Simulation summary

Q: What does r2SCAN with spin–orbit coupling give for monoclinic MnSb2F8 (C2/m)?
A: The m_orb(Mn) for M ∥ [1 0.79 0.37] is 0.002 Bohr magnetons and the m_orb(Mn) for M ∥ [−0.13 0.39 1] is 0.002 Bohr magnetons.

Q: What does r2SCAN with HSE06 band edges give for Al on La's site in rhombohedral LaAlO3 (R-3c)?
A: The (0/1-) level relative to the valence band maximum is 4.90 eV, the (0/1-) level's depth below the conduction band minimum is 0.41 eV, the (1-/2-) level relative to the valence band maximum is 5.09 eV and the (1-/2-) level's depth below the conduction band minimum is 0.22 eV.

Task: estimate the DFT-HSE06 result for Ge on Ti's site in amorphous TiO2 (remark: this method failed its lab check; a learned potential made the glass; the carrier often lies away from the defect).
Answer: σ[ε(-1/-2)] over sites, level referenced to the VBM 0.08 eV

Task: estimate the r2SCAN+rVV10 result for a film of W(110) on LiAlO2(100) (γ-LiAlO2 structure).
Answer: interlayer distance at the interface 1.94 Å